According to DFT-r2SCAN, Ba2LaPd4Y (#25) has an E_f of -0.71 eV atom⁻¹.

According to r²SCAN+rVV10, lead sulfide (#2) has a bulk modulus K of 39 GPa. Measurements on PbS (Fm-3m) find a bulk modulus of 52 GPa.

According to derived from HSE06, and from the study of doping limits (r²SCAN, against HSE06's band edges), AlAs4LiSi2 (#82) has a width of the Fermi-level window between the doping limits of 0.77 eV.

According to optB86b-vdW, Li6MgTe4 (#137) has an E_f of -1.01 eV atom⁻¹.

At the DFT-r2SCAN level, AsBaMn2N (#63) shows a modulus of rigidity (G) of 49 GPa and a Young modulus of 117 GPa.

At the r²SCAN+U+rVV10 level, CaCu2O4 (#88) shows a V/N of 10.8 Å³/atom.

At the DFT-r2SCAN level, Co2Lu2O7 (#227) shows a modulus of rigidity (G) of 100 GPa and a Young modulus of 260 GPa.

At the DFT-r2SCAN level, CsSe12Zr9 (#189) shows an E_f of -1.52 eV atom⁻¹.

At the DFT-r2SCAN level, Al2BaIr6Sb2Sc6 (#115) shows an E_f of -1.09 eV atom⁻¹.

According to DFT-r2SCAN, GeK2O4Zn (#29) has a magnetization M of 0.00 μB per atom.

At the DFT-r2SCAN level, the (11-20) surface of Ti6NbV7S26 (P-3) shows a surface formation energy of 0.39 J m⁻².

At the the study of adsorption in HSE06+D4 (starting from r²SCAN's structures) level, the (110) B2 AlIr surface (#221) shows a HSE06-D4 Ead of H of -0.86 eV, an energy of adsorption of CO from the D4-corrected HSE06 hybrid functional of -2.39 eV and an E_ads(H) − E_ads(CO) (HSE06+D4) of 1.53 eV.

According to DFT-HSE06, Ba2Cs2O4Sr (#12) has a calculated minimum direct band gap of 2.58 eV and a calculated electronic band gap Eg with SOC included of 2.47 eV.

According to DFT-r2SCAN, Mo2N4Ta (#51) has an E_f of -0.75 eV atom⁻¹.

According to learned potential, on a structure that it relaxed and DFT didn't, the (001) Ge2PSZr2 surface (#99) (slab: large) has a machine-learning force field (MLFF) adsorption energy ΔE_ads of H at a geometry relaxed only with the MLFF of -0.68 eV, a machine-learning force field (MLFF) adsorption energy ΔE_ads of S at a geometry relaxed only with the MLFF of -0.80 eV and a hydrogen adsorption energy minus sulfur adsorption energy from a machine-learning force field (MLFF), on an MLFF-optimised structure not optimised by DFT of 0.12 eV.

According to r²SCAN+DMFT at 600 K with a fixed double counting, Co11Ga (#164) (double counting: fixed, kelvin: 600) has a DMFT magnetic-ion character of the band-edge states (lesser of the two edge values, 0 if there is no gap or a broad band defines it) of 0.00 %.

According to DFT-HSE06, Ba12O36RhSr5U6 (#2) has an E_f of -3.12 eV atom⁻¹.

According to r²SCANh, CuZn6Be6SnS14 (R3) has a calculated bandgap of 1.23 eV.

According to DFT-r2SCAN, GdN3W (#33) has a V/N of 12.2 Å³/atom.

At the DFT-r2SCAN level, the (10-1) surface of CoGeSb (P21/c) shows a work function of 4.66 eV.

At the r²SCAN+rVV10 level, Hf8Si7Se9 (P-4m2) shows a crystallographic density Dx of 8.89 g/cm3, an energy relative to competing phases of 78 meV atom⁻¹, an E_coh of 5.75 eV atom⁻¹ and a total DOS at the Fermi energy of 0.26 per eV per atom.

According to RPBE, the (001) GeMoSb surface (#129) has a hydrogen adsorption energy calculated with the RPBE functional of -0.04 eV, a RPBE adsorption energy of CH3 of 1.03 eV and a RPBE adsorption energy difference ΔE_H − ΔE_CH3 of -1.07 eV.

According to DFT (LDA), the (010) Au2IrZnZr2 surface (#38) has a work function of 4.69 eV.

At the DFT-r2SCAN level, the (021) C40Si39Ti surface (#8) (remark: may be polar) shows a surface formation energy of 3.52 J m⁻².